Simulation summary

Si3Ge2C7 [Cm] by GGA-PBEsol (remark: doubtful: the cell and its end members may not have kept one structure) → mixing enthalpy with respect to Cm Si5C7 and Cm Ge5C7 17.12 meV/atom